the elementary step HCHO* → HCO* + H* on EtCp-covered Mo(110) (2.3 EtCp nm⁻²) (cell cross-section 1.75 nm^2) was studied in RPBE//rev-vdW-DF2 (remark: the clean surface's cell may differ in width), where its transition-state destabilization relative to the clean surface, both energies referenced to the gas (positive = less stable) equals 0.49 eV.